Calculated properties

Experiment gives NiS (P63/mmc) an ordered moment of 1.5 μB (B8 (NiAs type), for Ni, at 0 K). Calculations on α-NiS with r²SCAN+D4 yield a spin moment per Ni atom of 1.19 Bohr magnetons.